Simulation summary

Calculations on Na3PtAg2Sn3 (Pnma) with r²SCAN yield a theoretical density of 6.70 g/cm3, an energy above the convex hull of competing phases of 29 meV atom⁻¹, a cohesive energy of the solid of 2.98 eV atom⁻¹ and a N(EF) of 0.32 per eV per atom.